Computed values

Within GLLB-SC, SnSSe (space group Cm) (+2.4% biaxial strain in the (100) plane, other dimensions held) is found to have a calculated minimum direct band gap of 1.494 eV. Within LDA, RbVCrO6 (space group Imma) (at 4 GPa) is found to have a calculated minimum direct band gap of 0.993 eV.